First-principles data

Calculations on InAsSe$_3$ [#43] with r2SCAN+rVV10 yield a volume of 26.1 Å³ per atom.

With r2SCAN, we obtain for a (01$\bar{1}$2)-oriented surface of Cs$_3$(TeO$_3$)I [#143] a surface energy of 0.13 J/m².